Simulation summary

A C atom (bonded to 3 H and C) of intact adsorbed HNEtMe on bare RuAl(110) (coverage 1.00 per nm²) was studied in r2SCAN on r2SCAN+rVV10 geometries, where its initial-state Bader charge of C (no core hole) equals 0.00 e, its QTAIM charge of C in the presence of the core hole, including the hole's charge equals -1.11 e and its gain in QTAIM electron population of the adsorbate due to the core hole (exaggerates the charge transfer) equals 0.38.
A C atom (bonded to 3 H and C) of intact adsorbed BuOH on amorphous Al₂O₃ bearing 7.2 OH groups per square nanometer (surface coverage 0.90 nm⁻²) was studied in r2SCAN on r2SCAN+rVV10 geometries (remark: one small patch, and a learned potential made the glass; the surface is metastable, as it has a lower form), where its initial-state Bader charge of C (no core hole) equals -0.01 e, its QTAIM charge of C in the presence of the core hole, including the hole's charge equals -1.11 e and its gain in QTAIM electron population of the adsorbate due to the core hole (exaggerates the charge transfer) equals 0.06.
Within r2SCAN on r2SCAN+rVV10 geometries, a C atom (bonded to 2 H, N and C) of intact adsorbed BuNH2 on bare (100) face of TiN (surface coverage 0.86 nm⁻²) is found to have an initial-state Bader charge of C (no core hole) of 0.36 e.
Within r2SCAN on r2SCAN+rVV10 geometries, a C atom (bonded to O and 2 C, and to Ru of the surface; one of 2 alike) of intact adsorbed acetylacetone (enol) on bare (0001)-oriented ruthenium surface (surface coverage 0.99 nm⁻²) is found to have an initial-state Bader charge of C (no core hole) of 0.36 e, a QTAIM charge of C in the presence of the core hole, including the hole's charge of -0.65 e, a gain in QTAIM electron population of the adsorbate due to the core hole (exaggerates the charge transfer) of 0.87 and a full span of initial-state C 1s XPS shifts within the set of like atoms (highest − lowest) of 0.23 eV.
Within r2SCAN on r2SCAN+rVV10 geometries, a C atom (bonded to 2 C; one of 2 alike) of gaseous 3-hexyne (free molecule) is found to have an initial-state Bader charge of C (no core hole) of -0.60 e and a QTAIM charge of C in the presence of the core hole, including the hole's charge of -1.28 e.
A C atom (in C3H7Cl2Si; bonded to 2 H and 2 C) of the adsorbed product of the step O-H* + Si(nPr)Cl3 → O-Si(nPr)Cl2* + HCl on hydroxylated monoclinic HfO₂(1̄11) surface (2.3 terminal OH/nm², 2.3 bridging OH/nm²) (surface coverage 0.76 nm⁻²) was studied in r2SCAN on r2SCAN+rVV10 geometries (remark: the product may have lower forms), where its initial-state Bader charge of C (no core hole) equals 0.08 e, its QTAIM charge of C in the presence of the core hole, including the hole's charge equals -1.05 e and its gain in QTAIM electron population of the adsorbate due to the core hole (exaggerates the charge transfer) equals 0.12.
A C atom (bonded to H and N) of gaseous hydrogen cyanide (HCN) (free molecule) was studied in r2SCAN on r2SCAN+rVV10 geometries, where its initial-state Bader charge of C (no core hole) equals 0.89 e and its QTAIM charge of C in the presence of the core hole, including the hole's charge equals -0.09 e.
Within r2SCAN on r2SCAN+rVV10 geometries, a C atom (in C2H5S; bonded to 2 H, C and S) of reacted EtSH (split into C2H5S (on Mo) and H (on Mo)) on Mo(110), with half a layer of O in threefold hollows (2×1) (coverage 0.89 per nm²) (remark: other products may be lower) is found to have an initial-state Bader charge of C (no core hole) of -0.09 e, a QTAIM charge of C in the presence of the core hole, including the hole's charge of -1.08 e and a gain in QTAIM electron population of the adsorbate due to the core hole (exaggerates the charge transfer) of 0.67.
The Cl_O–C_O pair in m-ZrO₂ (charge -1, on the O site with 4 Zr at 2.15 to 2.27 Å and the O site with 3 Zr at 2.05 to 2.16 Å, atom: C with 4 Zr at 2.14 to 2.19 Å and 2 O at 2.72 to 2.76 Å, part of the defect) was studied in DFT (r2SCAN), where its ground-state partial charge on carbon from Bader analysis equals -1.79 e.
Within DFT (r2SCAN), the Hᵢ–C_N pair in cubic BN (charge 0, atom: C with 1 H at 1.07 Å and 4 B at 1.56 to 1.69 Å, part of the defect) is found to have a ground-state partial charge on carbon from Bader analysis of -1.89 e.
A C atom (in C3H9Si; bonded to 3 H and Si; one of 3 alike) of the adsorbed product of the step O-H* + SiMe3(NMe2) → O-SiMe3* + HNMe2 on hydroxylated rutile SnO2(110), with 4.7 terminal OH and 4.7 bridging OH per nm² (surface coverage 0.78 nm⁻²) was studied in r2SCAN on r2SCAN+rVV10 geometries (remark: the product may have lower forms), where its initial-state Bader charge of C (no core hole) equals -0.73 e, its QTAIM charge of C in the presence of the core hole, including the hole's charge equals -1.39 e, its gain in QTAIM electron population of the adsorbate due to the core hole (exaggerates the charge transfer) equals 0.08 and its full span of initial-state C 1s XPS shifts within the set of like atoms (highest − lowest) equals 0.38 eV.
Within r2SCAN on r2SCAN+rVV10 geometries, a C atom (in CO; bonded to O, and to 3 Cu of the surface) of reacted COS (split into CO (on Cu) and S (on Cu)) on bare (111)-oriented copper surface (surface coverage 1.14 nm⁻²) (remark: other products may be lower) is found to have an initial-state Bader charge of C (no core hole) of 0.74 e, a QTAIM charge of C in the presence of the core hole, including the hole's charge of 0.05 e and a gain in QTAIM electron population of the adsorbate due to the core hole (exaggerates the charge transfer) of 1.17.
Within r2SCAN on r2SCAN+rVV10 geometries, a C atom (in a molecule with no bond to the surface; bonded to 3 H and N; one of 8 alike) of intact adsorbed Sn(NMe2)4 on amorphous SiO2 with 4.1 OH per nm² (coverage 0.69 per nm²) (remark: one small patch, and a learned potential made the glass; the surface is metastable, as it has a lower form; at best metastable, as a reacted form is lower) is found to have an initial-state Bader charge of C (no core hole) of 0.33 e, a QTAIM charge of C in the presence of the core hole, including the hole's charge of -0.72 e, a gain in QTAIM electron population of the adsorbate due to the core hole (exaggerates the charge transfer) of 0.06 and a full span of initial-state C 1s XPS shifts within the set of like atoms (highest − lowest) of 0.67 eV.
A C atom (in C4HF5; bonded to F and 2 C, and to N of the surface) of reacted hexafluorobutadiene (split into C4HF5 (with H from the slab, on N) and F (with no bond to the surface)) on AlN(0001), with NH2 on three in four of the top Al atoms and NH3 on the rest (coverage 1.00 per nm²) was studied in r2SCAN on r2SCAN+rVV10 geometries (remark: the slab has an unscreened polarization field; other products may be lower), where its initial-state Bader charge of C (no core hole) equals 0.96 e, its QTAIM charge of C in the presence of the core hole, including the hole's charge equals -0.12 e and its gain in QTAIM electron population of the adsorbate due to the core hole (exaggerates the charge transfer) equals 0.90.
Within r2SCAN on r2SCAN+rVV10 geometries, a C atom (in C4H9S; bonded to 2 H and 2 C; one of 2 alike) of reacted BuSH (split into C4H9S (on Co) and H (on Co)) on bare (0001)-oriented cobalt surface (surface coverage 1.19 nm⁻²) (remark: other products may be lower; the hole is probably overscreened in this small cell) is found to have a QTAIM charge of C in the presence of the core hole, including the hole's charge of -1.09 e and a gain in QTAIM electron population of the adsorbate due to the core hole (exaggerates the charge transfer) of 0.41.
A C atom (in C2H5; bonded to 2 H and C, and to Si of the surface) of reacted C2H4 (turned into C2H5 (with H from the slab, on Si)) on Si(111), with one H on each top Si atom (coverage 0.87 per nm²) was studied in r2SCAN on r2SCAN+rVV10 geometries (remark: other products may be lower), where its initial-state Bader charge of C (no core hole) equals -0.66 e, its QTAIM charge of C in the presence of the core hole, including the hole's charge equals -1.37 e and its gain in QTAIM electron population of the adsorbate due to the core hole (exaggerates the charge transfer) equals 0.30.
A C atom (bonded to 3 H and O; one of 4 alike) of gaseous tetramethoxotitanium (Ti(OMe)4) (free molecule) was studied in r2SCAN on r2SCAN+rVV10 geometries, where its initial-state Bader charge of C (no core hole) equals 0.54 e and its QTAIM charge of C in the presence of the core hole, including the hole's charge equals -0.55 e.
Within r2SCAN on r2SCAN+rVV10 geometries, a C atom (in C11H24N3Zr; bonded to H, 2 C and Zr; one of 5 alike) of reacted ZrCp(NMe2)3 (turned into C11H24N3Zr (with H from the slab, on Ga and O)) on amorphous InGaZnO₄ bearing 6.9 OH groups per square nanometer (surface coverage 0.86 nm⁻²) (remark: one small patch, and a learned potential made the glass; the surface is metastable, as it has a lower form; other products may be lower) is found to have an initial-state Bader charge of C (no core hole) of -0.23 e, a QTAIM charge of C in the presence of the core hole, including the hole's charge of -1.29 e, a gain in QTAIM electron population of the adsorbate due to the core hole (exaggerates the charge transfer) of 0.12 and a full span of initial-state C 1s XPS shifts within the set of like atoms (highest − lowest) of 0.27 eV.
A C atom (bonded to H, O and 2 C) of intact adsorbed iPrOH on clean NiSi(010) (Pnma setting, b the shortest axis) (surface coverage 0.89 nm⁻²) was studied in r2SCAN on r2SCAN+rVV10 geometries (remark: the thin slab distorts; the surface is metastable, as it has a lower form), where its initial-state Bader charge of C (no core hole) equals 0.33 e, its QTAIM charge of C in the presence of the core hole, including the hole's charge equals -0.68 e and its gain in QTAIM electron population of the adsorbate due to the core hole (exaggerates the charge transfer) equals 0.46.
Within r2SCAN on r2SCAN+rVV10 geometries, a C atom (in C3H7Si; bonded to 2 H, C and Si) of reacted Si(nPr)Cl3 (split into C3H7Si (on W) and 3 × Cl (on W)) on bare (110)-oriented tungsten surface (surface coverage 0.88 nm⁻²) (remark: other products may be lower) is found to have an initial-state Bader charge of C (no core hole) of -0.70 e, a QTAIM charge of C in the presence of the core hole, including the hole's charge of -1.34 e and a gain in QTAIM electron population of the adsorbate due to the core hole (exaggerates the charge transfer) of 0.84.
Within r2SCAN on r2SCAN+rVV10 geometries, a C atom (in C5H7O2; bonded to O and 2 C; one of 2 alike) of reacted acetylacetone (enol) (split into C5H7O2 (on Ga) and H (on N)) on bare GaN(10-10) (coverage 1.01 per nm²) (remark: other products may be lower) is found to have an initial-state Bader charge of C (no core hole) of 0.72 e.
The Fᵢ–P_Si pair in 4H-SiC (4H polytype, charge 0, on the Si site with 4 C at 1.88 to 1.89 Å, atom: C with 1 P at 1.85 Å, 3 Si at 1.87 to 1.98 Å and 1 F at 2.24 Å, 1.8 Å from the defect) was studied in DFT (r2SCAN), where its ground-state partial charge on carbon from Bader analysis equals -2.33 e and its defect-induced change in the Bader charge on carbon equals 0.40 e.
Within DFT (r2SCAN), Cᵢ in CoSi in P2₁3 (ground-state configuration, C adjacent to 2 Si and 3 Co) is found to have a q_Bader(C) of -1.93 e and a carbon atomic volume V from Bader partitioning of 9.9 Å^3.
Within r2SCAN on r2SCAN+rVV10 geometries, a C atom (bonded to 2 H and 2 C) of intact adsorbed CpH on bare (111)-oriented iridium surface (surface coverage 0.98 nm⁻²) is found to have an initial-state Bader charge of C (no core hole) of 0.02 e, a QTAIM charge of C in the presence of the core hole, including the hole's charge of -1.09 e and a gain in QTAIM electron population of the adsorbate due to the core hole (exaggerates the charge transfer) of 0.67.
Within r2SCAN on r2SCAN+rVV10 geometries, a C atom (bonded to 3 H and Si; one of 4 alike) of intact adsorbed SiMe3(NHSiMe3) on clean (001)-oriented C54 TiSi₂ surface (surface coverage 0.64 nm⁻²) (remark: the thin slab distorts; the surface is metastable, as it has a lower form; a bond of the surface opens; the hole is probably overscreened in this small cell) is found to have a QTAIM charge of C in the presence of the core hole, including the hole's charge of -1.45 e and a gain in QTAIM electron population of the adsorbate due to the core hole (exaggerates the charge transfer) of 0.33.
Within r2SCAN on r2SCAN+rVV10 geometries, a C atom (in C6H18HfN3; bonded to 3 H and N; C-N 1.45 Å) of the adsorbed product of the step Hf(NMe2)4 → Hf(NMe2)3* + NMe2* on bare Rh(111) (coverage 1.01 per nm²) (remark: the product may have lower forms; the hole is probably overscreened in this small cell) is found to have a QTAIM charge of C in the presence of the core hole, including the hole's charge of -0.75 e and a gain in QTAIM electron population of the adsorbate due to the core hole (exaggerates the charge transfer) of 0.64.
Within r2SCAN on r2SCAN+rVV10 geometries, a C atom (bonded to H, O and 2 C; one of 4 alike) of gaseous tetraisopropoxozirconium (Zr(OiPr)4) (free molecule) is found to have an initial-state Bader charge of C (no core hole) of 0.60 e, a QTAIM charge of C in the presence of the core hole, including the hole's charge of -0.51 e and a full span of initial-state C 1s XPS shifts within the set of like atoms (highest − lowest) of 0.10 eV.
Within r2SCAN on r2SCAN+rVV10 geometries, a C atom (bonded to 2 H and 2 C) of gaseous (2,4-dimethylpentadienyl)(ethylcyclopentadienyl)ruthenium (Ru(EtCp)(dmpd)) (free molecule) is found to have an initial-state Bader charge of C (no core hole) of 0.06 e and a QTAIM charge of C in the presence of the core hole, including the hole's charge of -1.10 e.
A C atom (bonded to 3 H and C; C-C 1.51 Å) of gaseous 4-methylamino-3-penten-2-one (Hacnac) (free molecule) was studied in r2SCAN on r2SCAN+rVV10 geometries, where its initial-state Bader charge of C (no core hole) equals 0.02 e and its QTAIM charge of C in the presence of the core hole, including the hole's charge equals -1.09 e.